Task: estimate the r2SCAN result for LaAuN (P4/nmm).
Answer: cell length a 3.672 Å, length of lattice vector c 8.163 Å, crystal density 10.56 g/cm^3, average nearest-neighbor distance 2.377 Å and closest atom–atom distance 2.358 Å

Task: estimate the SevenNet-l3i5+D3(BJ) (machine-learned potential) result for triclinic ZnHg7Se2Te4S2 (P1, #1).
Answer: ΔHf -0.18 eV per atom

Q: What does LDA give for monoclinic As2SeSBr2 (Pm, #6)?
A: The ΔE_mix vs. P21/m AsSBr and P21/m AsSeBr is 2.009 meV/atom.

Q: What does PET-OMat-S (machine-learned potential) give for the (010) surface of Sr3RuC4 (C2/m) (5.6 Å film)?
A: The surface energy is 0.83 J m-2.

Q: What does r2SCAN give for trigonal Pt2NiCuAl6 (11-20) (P3m1, #156) (4.1 Å film)?
A: The average nearest-neighbor distance is 2.480 Å, the slab thickness between the outermost nuclei is 2.183 Å and the closest atom–atom distance is 2.432 Å.

Q: What does r2SCAN+D3(BJ) give for tetragonal Zr3Se (100) (I-4, #82) (11.0 Å film)?
A: The work function φ is 3.22 eV.

Q: What does PBEsol give for monoclinic K2BeO2 (010) (P2_1/c, #14) (11.5 Å film)?
A: The ionization potential (IP) is 3.34 eV.

Q: What does r2SCAN give for HfZrNb2Sn2 (Fmm2)?
A: The cell length a is 5.729 Å, the unit-cell edge length b is 5.735 Å, the length of lattice vector c is 15.39 Å, the crystal density is 9.101 g/cm^3, the average nearest-neighbor distance is 2.894 Å and the average distance d_avg from Nb to the 8 nearest atoms is 2.901 Å.

Q: What does PBEsol give for a neutral vacant Sb site (VSb) (site 3 of 7) in monoclinic Ti4GeSb7 (Pm, #6) (24-atom cell, from the pure elements)?
A: The E_form is 2.23 eV.

Task: estimate the r2SCAN result for SrSnS3 (R-3).
Answer: mean atomic volume 26.0 Å3/atom

Q: What does SevenNet-0 (machine-learned potential) give for a neutral Ge interstitial in Sn6Ge9Si (Cm) (32-atom cell, from the pure elements)?
A: The E_form is 1.11 eV.

Task: estimate the r2SCAN+rVV10 result for orthorhombic Cr3Pt2Au3 (Cmmm, #65) (remark: not the ground state).
Answer: mean atomic volume 15.8 Å3/atom

Task: estimate the HSEsol result for rhombohedral BaCu2Al (10-10) (R-3m, #166) (7.4 Å film) (remark: doubtful: it includes the strain energy of another functional's geometry).
Answer: surface energy 1.11 J m-2

Task: estimate the PBEsol result for hexagonal TiRhP (10-10) (P-62m, #189) (5.4 Å film) (remark: doubtful: the cell's symmetry or starting geometry may have kept it from a lower structure).
Answer: surface energy 2.55 J m-2

Task: estimate the HISS result for an Al dopant on a Mg site (AlMg) in trigonal MgLaNi2P2 (P-3m1, #164) (1 in 4).
Answer: electronic density of states near the Fermi level (within about 0.4 eV) 0.281 states/eV per atom

Q: What does rVV10 give for an ultrathin sheet of monoclinic V2Te3 (C2/m, #12) (1 layer)?
A: The ΔHf is -0.14 eV per atom.